Calculated properties

With DD-r2SCAN, we obtain for substitutional F on the O site adjacent to substitutional F on the O site (F_O–F_O) in cubic Y2O3 in Ia-3 (energetically preferred configuration in each charge state) (remark: not checked against measurements) a charge-state transition level (0/-) referenced to the VBM of 5.98 eV, a d(ET − EV)/dp, 0/-1 level of 31 meV/GPa and a shift per unit pressure of the (0/-1) trap depth measured from the conduction band edge, EC − ET of -1 meV/GPa.
Calculations on substitutional Sn on the Y site (Sn_Y) in trigonal YOF with hybrid DFT (HSE06) (remark: this method missed its lab check) yield a most positive stable charge of 1 e and a lowest value of q among the stable charge states of -1 e.
With DFT-PBEsol, we obtain for the Σ5 (210)[001] symmetric tilt grain boundary in L1_2-type Al3Sc doped with interstitial oxygen (solute concentration per unit boundary area: 0.89 nm⁻²) (remark: not checked against measurements) an E_seg at the most stable site vs. the same site type in bulk Al3Sc (negative if bound) of -0.69 eV.
Calculations on a surface O atom (bonded to 2 Hf, and to Hf of the adsorbate; level with the adsorbate-free surface's top heavy atom) beside the adsorbed product of the step Hf(NEtMe)4 → Hf(NEtMe)3* + NEtMe* on clean (-111) face of HfO2 in the monoclinic phase (surface coverage 0.76 nm⁻²) with HSE06 ΔSCF on r2SCAN+rVV10 geometries (remark: its lab check passed, but had no case like this; the product may have lower forms) yield an O 1s binding energy (referenced to the vacuum level of the adsorbate-free surface, calibrated to one measured line) of 535.39 eV and an O 1s binding energy shift relative to the substrate peak of -0.09 eV.
Calculations on an O vacancy in amorphous In-Ga-Zn oxide (In:Ga:Zn = 1:1:4) (156-atom sample no. 4, Fermi level at the conduction band minimum, against ½O2) with DD-PBE0 (remark: a learned potential made the glass; not checked against measurements) yield an E_f + Em (lowest formation energy, long-range migration barrier), q = +2 of 4.78 eV.
Calculations on H in an interstitial position adjacent to substitutional Mg on the Si site (H_i–Mg_Si) in β-Si3N4 (charge 0, spin 1/2, about Cs symmetry, nucleus: Si with 4 N at 1.74 Å, 3.3 Å from the atom with the most spin, mean of 2 alike) with r2SCAN on HSE06 geometries yield a Voronoi atomic spin population ρ of 0.000 electrons.
With ωB97X-D3(BJ), we obtain for gaseous Se(SiH3)2 (name: bis(silyl)selenium) a zero-point vibrational energy (ZPVE) of 1.418 eV.
Calculations on ZrO2, polar orthorhombic phase (Pca21) (-2% biaxially strained (111) film, homogeneous polarization reversal by polar/spacer layer interchange) with DFT (LDA) (remark: not checked against measurements) yield a ferroelectric switching energy barrier of 31.7 meV per formula unit and a Ps along c (ΔP/2) of 60.5 μC cm⁻².